DFT results

PET-MAD-S 1.6 (machine-learned potential) gives Nb2LaKO6 (space group P4/mmm, no. 123) (+5.4% shear, axes [001] and [100]) a strain-induced change in total energy of 8.080 meV atom⁻¹ and a shearing stress of 3.607 GPa.
PBE0@PBE predicts that MgGa2GeN4 (space group I-4) (+3% biaxial strain in the (110) plane, other dimensions held) has a theoretical lowest direct band-gap energy E_dir of 3.275 eV.
PBE predicts that GeZnO2 (space group R-3m) (remark: without LO-TO splitting) has a highest-frequency Γ mode without LO–TO splitting of 431 cm^-1.
PBEsol predicts that ordered Sn0.25Si0.75O2 (space group P3, no. 143) ((0001) plane strained biaxially by +3%) (remark: doubtful) has a harmonic mean of the directional hole effective masses of 1.596 m_0.
rigid-ion Morse (force field) gives CoMgO2 (space group R3m, no. 160) (remark: not the ground state) a lowest ω_opt(Γ) (< 0 if imaginary) of 72.06 cm^-1.
optB88-vdW predicts that AgInNF (space group P3m1) has a V/N of 18.6 Å³/atom.
r2SCAN gives BaSnHf2O6 (space group P4/mmm) an effective mass of electrons of 0.65 m_0.
LDA predicts that CuPt (space group P3m1, no. 156) ((0001) plane strained biaxially by +0.75%) has a V/N of 13.3 Å³/atom.
PBE predicts that ordered Sn0.25Ge0.25Si0.5O2 (space group P2/m, no. 10) ((001) plane strained biaxially by +1.2%) has an a-axis lattice constant of 4.493 Å, a lattice constant b of 2.927 Å, a lattice parameter c of 8.820 Å, a crystal density of 5.377 g cm⁻³, a mean NN distance of 1.850 Å and a shortest center-to-vertex distance in the Ge coordination polyhedron of 1.919 Å.
revPBE predicts that Cr2HfZrN4 (space group P2/m) has a magnetic moment of 0.51 Bohr magnetons per atom.
PBE predicts that Co5PtFeMn (space group Pmmm, no. 47) (+2% uniaxial deformation along [010], cell otherwise fixed) has a mean NN distance of 2.495 Å, a shortest center-to-vertex distance in the Pt coordination polyhedron of 2.578 Å and a d_max from Pt to its first coordination shell of 2.631 Å.
PBEsol predicts that Al6TaTi (space group C2/m, no. 12) has an E_form of -0.37 eV/atom.
SevenNet-0+D3(BJ) (machine-learned potential) gives ordered CdSi0.75Ge0.25N2 (space group P1, no. 1) an E_form of -0.54 eV/atom.
PET-OMAD-S (machine-learned potential) predicts that NbTe2 (niobium ditelluride) (space group Pa-3, no. 205) (remark: doubtful: it includes the strain energy of another functional's geometry) has an E_form of -0.06 eV/atom.
HSEsol gives ordered W0.5Mo0.5S0.5Te1.5 (space group P3m1, no. 156) a theoretical energy band gap of 0.73 eV.
MACE-MPA-0 (machine-learned potential) gives PbSnAg5O6 (space group P312, no. 149) (uniaxial strain ∥ [11-20]: -0.75%) a strain-induced change in total energy of 0.203 meV atom⁻¹ and an axial stress under uniaxial loading (tensile positive) of -0.581 GPa.